[transition-state theory on optB88-vdW//r2SCAN+rVV10] α-cristobalite SiO2(101) with 4.9 NH2 per nm², aniline adsorbed, 1.63 nm² cell (remark: not checked against measurements; the slab has a lower form; the surface is metastable, as it has a lower form): Arrhenius activation energy of molecular desorption at 250 °C = 0.71 eV, log10(k_des/s⁻¹) for molecular desorption at 150 °C = 8.5, log10(k_des/s⁻¹) for molecular desorption at 250 °C = 10.2, log10(k_des/s⁻¹) for molecular desorption at 350 °C = 11.2, log10(k_des/s⁻¹) for molecular desorption at 450 °C = 12.0